* Cl substituting for Al at the Σ5 (310)[001] symmetric tilt grain boundary in CsCl-type NiAl, 3.86 solute atoms per nm²: r2SCAN + Landauer transport (remark: this method missed its lab check on pure metals' clean boundaries; the solute changed the boundary's structure; may not be converged) excess specific resistance relative to the clean boundary 0.971 fΩ m², specific resistance 1.55 fΩ m², average reflection probability R 60.7 %, G/A (Landauer) 0.3927 ×10¹⁵ S/m²
* N interstitial at the Σ5 (210)[001] symmetric tilt GB of CsCl-structured RuAl, solute concentration per unit boundary area: 2.51 nm⁻²: LAK + Landauer transport (remark: the same calculation in r2SCAN missed its lab check on pure metals' clean boundaries; may not be converged) excess specific resistance relative to the clean boundary 0.7 fΩ m², specific resistance 2.65 fΩ m², average reflection probability R 77.9 %, G/A (Landauer) 0.2938 ×10¹⁵ S/m²
* Ru at the Σ5 (310)[001] symmetric tilt grain boundary in fcc Cu, substituted for Cu, areal solute concentration 1.24 atoms/nm²: PBEsol + Landauer transport (remark: the same calculation in r2SCAN missed its lab check on pure metals' clean boundaries; what a magnetic solute adds depends strongly on the functional; the functionals differ on the solute's moment; may not be converged; its magnetic state is unsure) excess specific resistance relative to the clean boundary 0.161 fΩ m², specific resistance 0.313 fΩ m², average reflection probability R 26.4 %, G/A (Landauer) 0.8442 ×10¹⁵ S/m²
* S substituting for Co at the Σ11 (113)[1-10] symmetric tilt grain boundary in fluorite CoSi2, 2.13 solute atoms per nm²: LAK + Landauer transport (remark: the same calculation in r2SCAN missed its lab check on pure metals' clean boundaries; may not be converged) excess specific resistance relative to the clean boundary 0.68 fΩ m², specific resistance 2.75 fΩ m², average reflection probability R 68.6 %, G/A (Landauer) 0.2497 ×10¹⁵ S/m²
* S at the Σ9 (114)[1-10] symmetric tilt grain boundary in bcc Mo, interstitial, 4.75 solute atoms per nm²: r2SCAN + Landauer transport (remark: this method missed its lab check on pure metals' clean boundaries; the solute changed the boundary's structure; may not be converged) excess specific resistance relative to the clean boundary 0.31 fΩ m², specific resistance 1.20 fΩ m², average reflection probability R 59.6 %, G/A (Landauer) 0.4965 ×10¹⁵ S/m²
* C interstitial at the (2 -3 5)/(-1 0 -1) asymmetric GB (104°) of NiSi (MnP structure), site at rank 3 of 147 in descending stability according to a machine-learned interatomic potential, solute atoms per area 0.79 nm⁻²: PBEsol + Landauer transport (remark: the same calculation in r2SCAN missed its lab check on pure metals' clean boundaries; may depend on the cell's size; may not be converged) excess specific resistance relative to the clean boundary -0.085 fΩ m², specific resistance 1.76 fΩ m², 1 − T̄ for electrons incident from the (2 -3 5) grain (T̄ = mean transmission probability) 49.8 %, 1 − T̄ for electrons incident from the (-1 0 -1) grain (T̄ = mean transmission probability) 53.6 %, G/A (Landauer) 0.2931 ×10¹⁵ S/m²
* N at the (10-12)[1-210] symmetric tilt boundary in hexagonal close-packed Ru, interstitial site, solute coverage 2.92 atoms/nm²: r2SCAN + Landauer transport (remark: this method missed its lab check on pure metals' clean boundaries; may not be converged) excess specific resistance relative to the clean boundary -0.018 fΩ m², specific resistance 0.526 fΩ m², average reflection probability R 47.8 %, G/A (Landauer) 0.9078 ×10¹⁵ S/m²
* Si solute at the fcc Ir Σ3 (111)[1-10] STGB (coherent twin), substituted for Ir, areal solute concentration 3.12 atoms/nm²: PBEsol + Landauer transport (remark: the same calculation in r2SCAN missed its lab check on pure metals' clean boundaries; may not be converged) excess specific resistance relative to the clean boundary 0.292 fΩ m², specific resistance 0.388 fΩ m², average reflection probability R 42.6 %, G/A (Landauer) 1.097 ×10¹⁵ S/m²
* bcc W Σ7(321)[-111] symmetric tilt GB with Co solute, substituted for W, areal solute concentration 2.66 atoms/nm²: LDA + Landauer transport (remark: the same calculation in r2SCAN missed its lab check on pure metals' clean boundaries; the functionals differ widely on the added resistance; what a magnetic solute adds depends strongly on the functional; the functionals differ on the solute's moment; may not be converged; its magnetic state is unsure) excess specific resistance relative to the clean boundary 0.22 fΩ m², specific resistance 1.28 fΩ m², average reflection probability R 54.9 %, G/A (Landauer) 0.4283 ×10¹⁵ S/m²
* interstitial C at the (011) twin boundary in C54 TiSi2, 0.88 solute atoms per nm², with a the shortest axis and c the longest: r2SCAN + Landauer transport (remark: this method missed its lab check on pure metals' clean boundaries) excess specific resistance relative to the clean boundary 0.334 fΩ m², specific resistance 1.16 fΩ m², average reflection probability R 41.5 %, G/A (Landauer) 0.3581 ×10¹⁵ S/m²
* Ni at the Σ5 (310)[001] symmetric tilt grain boundary in fcc Rh, substituted for Rh, areal solute concentration 4.38 atoms/nm²: r2SCAN + Landauer transport (remark: this method missed its lab check on pure metals' clean boundaries; the functionals differ widely on the added resistance; what a magnetic solute adds depends strongly on the functional; the functionals differ on the solute's moment; may not be converged) excess specific resistance relative to the clean boundary 0.010 fΩ m², specific resistance 0.534 fΩ m², average reflection probability R 55.8 %, G/A (Landauer) 1.045 ×10¹⁵ S/m²
* interstitial C at the asymmetric 31° grain boundary (-5 -3 4)/(-3 2 1) in θ-CuAl2, site ranked 31 of 95 from the most stable by a learned potential, 0.91 solute atoms per nm²: PBEsol + Landauer transport (remark: the same calculation in r2SCAN missed its lab check on pure metals' clean boundaries) excess specific resistance relative to the clean boundary 0.124 fΩ m², specific resistance 1.06 fΩ m², 1 − T̄ for electrons incident from the (-5 -3 4) grain (T̄ = mean transmission probability) 51.6 %, 1 − T̄ for electrons incident from the (-3 2 1) grain (T̄ = mean transmission probability) 50.1 %, G/A (Landauer) 0.4814 ×10¹⁵ S/m²
* C11b MoSi<sub>2</sub> (112)[1-10] symmetric tilt GB with Ta on Mo sites, solute concentration per unit boundary area: 4.89 nm⁻²: r2SCAN + Landauer transport (remark: this method missed its lab check on pure metals' clean boundaries; may not be converged; sensitive to the cell, as the crystal has few channels) excess specific resistance relative to the clean boundary 32.1 fΩ m², specific resistance 47.0 fΩ m², average reflection probability R 86.0 %, G/A (Landauer) 0.01830 ×10¹⁵ S/m²
* Σ5 (210)[001] symmetric tilt grain boundary of Cu3Au-type Al<sub>3</sub>Sc with substitutional Cu on Al sites, solute concentration per unit boundary area: 2.68 nm⁻²: r2SCAN + Landauer transport (remark: this method missed its lab check on pure metals' clean boundaries; may not be converged) excess specific resistance relative to the clean boundary 0.63 fΩ m², specific resistance 2.17 fΩ m², average reflection probability R 55.6 %, G/A (Landauer) 0.2560 ×10¹⁵ S/m²